* PdNi3 in C2/m, (010) surface, 7.7 Å film: MEAM (force field) surface energy 1.8 J m⁻²
* Au5Pd5Mg2 in No. 12: EAM (force field) atomic volume 17 Å³ per atom